Calculated properties

Compound, Method, Result
film of hexagonal La(0001) on cubic ZnAl2O4(111), r2SCAN+rVV10, minimum interfacial distance 2.27 Å
film of fluorite-type NiSi2(111) on orthorhombic Ta3I7(001), r2SCAN+rVV10, minimum interfacial distance 2.72 Å; dipole potential step across the interface 0.118 eV
film of orthorhombic ScGe(010) on cubic IrP3(110), r2SCAN+rVV10, minimum interfacial distance 2.38 Å; dipole potential step across the interface -1.98 eV
"film of bcc Nb(110) on tetragonal MgF2(100), lattice match 2", r2SCAN+rVV10, minimum interfacial distance 2.18 Å; dipole potential step across the interface 0.212 eV
film of orthorhombic CuTe(001) on zinc-blende ZnTe(110), r2SCAN+rVV10, minimum interfacial distance 3.69 Å; dipole potential step across the interface -0.0657 eV
film of hexagonal CaTa4O11(11-20) on hexagonal MoTe2(0001), r2SCAN+rVV10, minimum interfacial distance 2.95 Å
film of tetragonal ThOS(001) on rhombohedral Ba2BiSbO6(01-12), r2SCAN+rVV10, minimum interfacial distance 3.21 Å
film of hexagonal Y5Ge3(10-10) on trigonal BaMg2P2(10-11), r2SCAN+rVV10, minimum interfacial distance 2.73 Å; dipole potential step across the interface 0.748 eV
film of tetragonal Sr2Nb5O9(001) on tetragonal HgI2(001), r2SCAN+rVV10, minimum interfacial distance 3.21 Å; dipole potential step across the interface -2.23 eV
film of hexagonal Ta3AlC2(0001) on tetragonal InGaAs2(100) [zincblende (110)], r2SCAN+rVV10, minimum interfacial distance 2.51 Å; dipole potential step across the interface 0.698 eV
film of fcc Au(111) on Ruddlesden-Popper Ba2ZrS4(001), r2SCAN+rVV10, minimum interfacial distance 2.56 Å; dipole potential step across the interface 1.86 eV
film of orthorhombic ZrGe2(010) on tetragonal ZrO2(100), r2SCAN+rVV10, minimum interfacial distance 2.12 Å; dipole potential step across the interface 1.12 eV
film of hexagonal NbB2(10-11) on cubic SnF3(110), r2SCAN+rVV10, minimum interfacial distance 2.02 Å; dipole potential step across the interface -2.07 eV
"film of orthorhombic CaTiO3(010) on pyrochlore Ca2Ta2O7(100), lattice match 2", r2SCAN+rVV10, minimum interfacial distance 1.79 Å; dipole potential step across the interface -0.813 eV
"film of fcc Pt(110) on cubic Na2S(110), lattice match 3", r2SCAN+rVV10, minimum interfacial distance 2.34 Å; dipole potential step across the interface 2.64 eV
film of hexagonal Re(0001) on InSe(0001) (P6_3/mmc), r2SCAN+rVV10, minimum interfacial distance 2.59 Å; dipole potential step across the interface 0.733 eV
"film of A15 Nb3Au(100) on trigonal Ge2Sb2Te5(0001), lattice match 2", r2SCAN+rVV10, minimum interfacial distance 2.75 Å; dipole potential step across the interface -1.00 eV
film of L12 Ni3Si(110) on cubic ZrO2(110), r2SCAN+rVV10, minimum interfacial distance 1.90 Å; dipole potential step across the interface 1.01 eV
Fm-3m HfN(100) on F-43m AlAs(110), r2SCAN+rVV10, minimum interfacial distance 2.66 Å; dipole potential step across the interface -2.79 eV
film of trigonal Ni2In3(01-11) on InSe(0001) (P6_3/mmc), r2SCAN+rVV10, minimum interfacial distance 2.41 Å; dipole potential step across the interface -0.106 eV
Im-3m Na(110) on C2/m CoGe(001), r2SCAN+rVV10, minimum interfacial distance 2.73 Å; work function difference (Na minus CoGe) -1.05 eV
film of α-Al(111) on hexagonal MnTe(10-12), r2SCAN+rVV10, minimum interfacial distance 2.83 Å; dipole potential step across the interface -0.158 eV
P63/mmc Nb4AlC3(0001) on Cmcm InPO4(112), r2SCAN+rVV10, minimum interfacial distance 2.19 Å; dipole potential step across the interface -0.682 eV
film of fcc Pd(111) on rhombohedral Ba2PCl(0001), r2SCAN+rVV10, minimum interfacial distance 2.37 Å; dipole potential step across the interface 1.37 eV
film of CsCl-type NdZn(111) on rhombohedral Sr2NBr(10-14), r2SCAN+rVV10, minimum interfacial distance 2.05 Å; dipole potential step across the interface 1.94 eV
"film of fcc Cu(111) on CdSb-type ZnAs(001), lattice match 3", r2SCAN+rVV10, minimum interfacial distance 2.39 Å; dipole potential step across the interface 0.298 eV
film of TaN(10-10) (P-62m) on trigonal La2O3(0001), r2SCAN+rVV10, minimum interfacial distance 1.92 Å; dipole potential step across the interface 1.16 eV
film of monoclinic Mg3P2O8(011) on SiO2(100) (I-42d), r2SCAN+rVV10, minimum interfacial distance 1.63 Å
I41/amd YSi2(103) on R-3m Bi2Te2Se(0001), r2SCAN+rVV10, minimum interfacial distance 3.14 Å; dipole potential step across the interface -0.106 eV
Fm-3m Ag(111) on Pnma GeS(100), r2SCAN+rVV10, minimum interfacial distance 2.66 Å; dipole potential step across the interface 0.348 eV
film of rhombohedral Bi(01-15) on Ruddlesden-Popper Ba2ZrS4(101), r2SCAN+rVV10, minimum interfacial distance 2.62 Å; dipole potential step across the interface 0.379 eV
film of cubic ThN(111) on trigonal La2O2S(0001), r2SCAN+rVV10, minimum interfacial distance 2.41 Å; dipole potential step across the interface 2.64 eV